| Formula | Symmetry | Method | Result |
|---|---|---|---|
| SrCa2Sb2 | No. 164 | r2SCAN+rVV10 | mean Bader charge on strontium atoms 1.44 e; mean Bader charge on calcium atoms 1.39 e; mean Bader charge on antimony atoms -2.11 e |
| Y3Al | Pm-3m | DFT (r2SCAN) | mean Bader charge on yttrium atoms 0.78 e; mean Bader charge on aluminum atoms -2.26 e |
| Ca2Au6Ge3 | No. 189 | DFT (r2SCAN) | mean Bader charge on calcium atoms 1.48 e; mean Bader charge on gold atoms -0.60 e; mean Bader charge on germanium atoms 0.21 e |
| Ag5Zn2 | No. 15 | DFT (r2SCAN) | mean Bader charge on silver atoms -0.12 e; mean Bader charge on zinc atoms 0.29 e |
| Cs2HgSiTe4 | No. 121 | r2SCAN+rVV10 | mean Bader charge on cesium atoms 0.75 e; mean Bader charge on mercury atoms 0.19 e; mean Bader charge on silicon atoms 0.87 e; mean Bader charge on tellurium atoms -0.64 e |
| TiMnCoSi | No. 216 | DFT (r2SCAN) | mean Bader charge on titanium atoms 1.32 e; mean Bader charge on manganese atoms -0.28 e; mean Bader charge on cobalt atoms -0.76 e; mean Bader charge on silicon atoms -0.28 e |
| Y6Al3O | Cmc21 | DFT (r2SCAN) | mean Bader charge on yttrium atoms 1.24 e; mean Bader charge on aluminum atoms -1.98 e; mean Bader charge on oxygen atoms -1.51 e |
| C12H6O2Br4 | No. 5 | r2SCAN+rVV10 | mean Bader charge on carbon atoms 0.09 e; mean Bader charge on hydrogen atoms 0.26 e; mean Bader charge on oxygen atoms -1.19 e; mean Bader charge on bromine atoms -0.06 e |
| TeS7Cl2 | No. 62 | r2SCAN+rVV10 | mean Bader charge on tellurium atoms 1.30 e; mean Bader charge on sulfur atoms -0.03 e; mean Bader charge on chlorine atoms -0.54 e |
| Na2GeO2(OH)2·5H2O | No. 4 | r2SCAN+rVV10 | mean Bader charge on sodium atoms 0.89 e; mean Bader charge on germanium atoms 2.43 e; mean Bader charge on oxygen atoms -1.30 e; mean Bader charge on hydrogen atoms 0.62 e |
| C4H12Cl2PdS2 | No. 14 | r2SCAN+rVV10 | mean Bader charge on palladium atoms 0.50 e; mean Bader charge on carbon atoms -0.16 e; mean Bader charge on hydrogen atoms 0.09 e; mean Bader charge on sulfur atoms 0.12 e; mean Bader charge on chlorine atoms -0.55 e |
| Ti2SnO6 | P-31m | DFT (r2SCAN) | mean Bader charge on titanium atoms 2.35 e; mean Bader charge on tin atoms 2.64 e; mean Bader charge on oxygen atoms -1.22 e |
| Ba4LaRu3O12 | No. 12 | DFT (r2SCAN) | mean Bader charge on barium atoms 1.62 e; mean Bader charge on lanthanum atoms 2.10 e; mean Bader charge on ruthenium atoms 1.84 e; mean Bader charge on oxygen atoms -1.18 e |
| Zr2CoP | No. 11 | DFT (r2SCAN) | mean Bader charge on zirconium atoms 1.48 e; mean Bader charge on cobalt atoms -1.33 e; mean Bader charge on phosphorus atoms -1.64 e |
| Y3PtGa3 | No. 12 | DFT (r2SCAN) | mean Bader charge on yttrium atoms 1.65 e; mean Bader charge on platinum atoms -1.84 e; mean Bader charge on gallium atoms -1.04 e |
| La2Ir5Ga4 | Fmmm | DFT (r2SCAN) | mean Bader charge on lanthanum atoms 1.68 e; mean Bader charge on iridium atoms -1.03 e; mean Bader charge on gallium atoms 0.45 e |
| Fe7Ni3 | No. 12 | DFT (r2SCAN) | mean Bader charge on iron atoms 0.16 e; mean Bader charge on nickel atoms -0.37 e |
| MgNbNi4 | No. 216 | DFT (r2SCAN) | mean Bader charge on magnesium atoms 1.58 e; mean Bader charge on niobium atoms 1.00 e; mean Bader charge on nickel atoms -0.65 e |
| Hf6ON | R-3 | DFT (r2SCAN) | mean Bader charge on hafnium atoms 0.59 e; mean Bader charge on oxygen atoms -1.52 e; mean Bader charge on nitrogen atoms -2.01 e |
| BaMgAg3 | No. 194 | DFT (r2SCAN) | mean Bader charge on barium atoms 1.30 e; mean Bader charge on magnesium atoms 1.44 e; mean Bader charge on silver atoms -0.91 e |
| PdPtAuAl | No. 99 | DFT (r2SCAN) | mean Bader charge on palladium atoms -0.86 e; mean Bader charge on platinum atoms -1.20 e; mean Bader charge on gold atoms -0.10 e; mean Bader charge on aluminum atoms 2.15 e |
| Cs2NaAuBr6 | I4/mmm | r2SCAN+rVV10 | mean Bader charge on cesium atoms 0.87 e; mean Bader charge on sodium atoms 0.86 e; mean Bader charge on gold atoms 0.60 e; mean Bader charge on bromine atoms -0.53 e |
| CaPt2Au3 | No. 191 | DFT (r2SCAN) | mean Bader charge on calcium atoms 1.52 e; mean Bader charge on platinum atoms -0.45 e; mean Bader charge on gold atoms -0.21 e |
| PbCuF4 | No. 140 | r2SCAN+U | mean Bader charge on lead atoms 1.65 e; mean Bader charge on copper atoms 1.40 e; mean Bader charge on fluorine atoms -0.76 e |
| BaAu2SnSe4 | No. 20 | r2SCAN+rVV10 | mean Bader charge on barium atoms 1.52 e; mean Bader charge on gold atoms -0.04 e; mean Bader charge on tin atoms 1.24 e; mean Bader charge on selenium atoms -0.67 e |
| NbCuZn | I4mm | DFT (r2SCAN) | mean Bader charge on niobium atoms 0.67 e; mean Bader charge on copper atoms -0.46 e; mean Bader charge on zinc atoms -0.20 e |
| Er3O2F5 | Pnma | DFT (r2SCAN) | mean Bader charge on erbium atoms 2.29 e; mean Bader charge on oxygen atoms -1.39 e; mean Bader charge on fluorine atoms -0.82 e |
| La3Rh2Cu2Si4 | Immm | DFT (r2SCAN) | mean Bader charge on lanthanum atoms 1.56 e; mean Bader charge on rhodium atoms -1.24 e; mean Bader charge on copper atoms -0.31 e; mean Bader charge on silicon atoms -0.39 e |
| NH4Gd(C2O4)2·H2O | P2/c | r2SCAN+rVV10 | mean Bader charge on nitrogen atoms -1.18 e; mean Bader charge on hydrogen atoms 0.55 e; mean Bader charge on gadolinium atoms 2.28 e; mean Bader charge on carbon atoms 1.75 e; mean Bader charge on oxygen atoms -1.27 e |
| Zn2Ga4Al5 | No. 2 | DFT (r2SCAN) | mean Bader charge on zinc atoms -0.42 e; mean Bader charge on gallium atoms -0.51 e; mean Bader charge on aluminum atoms 0.58 e |
| NbNi4Zn5 | No. 123 | DFT (r2SCAN) | mean Bader charge on niobium atoms 0.60 e; mean Bader charge on nickel atoms -0.25 e; mean Bader charge on zinc atoms 0.08 e |
| Ba2MgAu4Si3 | No. 115 | DFT (r2SCAN) | mean Bader charge on barium atoms 1.27 e; mean Bader charge on magnesium atoms 1.52 e; mean Bader charge on gold atoms -1.14 e; mean Bader charge on silicon atoms 0.16 e |